First-principles data

Formula, System, Functional, Remark, E_a from the adsorbed reactant [eV], E_TS − E(gas-phase reactant) [eV], "ΔE_a,app (covered − clean), with gas-phase reference states [eV]"
reaction Ru(CH3)Cp(CO)2* → Ru(CH2)Cp(CO)2* + H* on Ru(0001) precovered with 7.5 NH per nm², 1.59 nm² cell, r2SCAN+rVV10//rev-vdW-DF2, the same calculation in rev-vdW-DF2 missed its lab check on clean surfaces' barriers; the layer has a lower arrangement that the search missed, 1.03, -1.74, 1.34